HSE run on ordered Ta0.2Nb0.8Mn (P4/mmm), (110) slab, 8.6-Å-thick slab finished: calculated energy band gap = 0.00 eV
GGA-PBEsol run on ordered NaNbSe1.5S0.5 (P3m1), (11-20) slab, 3.5-Å-thick slab finished: calculated energy band gap = 0.00 eV